Simulation summary

According to a mean-field microkinetic model on optB88-vdW//rev-vdW-DF2 (worse than guessing on published processes), thermal ALD of Mo on Mo(111) from MoCl4, then CH3OH (doses: 10 Pa for 2 s then 100 Pa for 10 s, with 5 s purges) (remark: this model missed its lab check; saturation is unsure, as dense layers rebuild the surface; no growth of Mo, with solid C favoured; that may be false, as this functional puts deposition too far uphill; not yet steady) has a net Mo growth per cycle (300 °C) of 0.077 atoms/nm² and a net Mo growth per cycle (400 °C) of 0.065 atoms/nm².

At the a mean-field microkinetic model on rev-vdW-DF2 (worse than guessing on published processes) level, thermal atomic layer deposition of MoSi2 from MoBr4 followed by Si2H6 on the Si-terminated (112) surface of tetragonal MoSi2 (doses: 10 Pa for 2 s then 100 Pa for 10 s, with 5 s purges) (remark: this model missed its lab check; growth from the precursor alone may be false; some by-products' volatility is assumed; saturation is unsure, as dense layers rebuild the surface; no growth of MoSi2, with solid MoBr2 favoured; that may be false, as this functional puts deposition too far uphill) shows a net Mo growth per cycle (100 °C) of 0.00 atoms/nm² and a net Si growth per cycle (100 °C) of 0.00 atoms/nm².

According to a mean-field microkinetic model on r2SCAN+rVV10//rev-vdW-DF2 (worse than guessing on published processes), thermal ALD of Mo3Si on Si-terminated Mo3Si(110) from MoH2Cp2, then SiH4, then H2 (doses: 10 Pa for 2 s then 100 Pa for 10 s then 100 Pa for 10 s, with 5 s purges) (remark: this model missed its lab check; growth from the precursor alone may be false; the model has no sink for the precursor's carbon, so any that stays limits growth; no growth of Mo3Si, with solid SiC favoured; that may be false, as this functional puts deposition too far uphill) has a net Mo growth per cycle (400 °C) of 0.00 atoms/nm² and a net Si growth per cycle (400 °C) of 0.00 atoms/nm².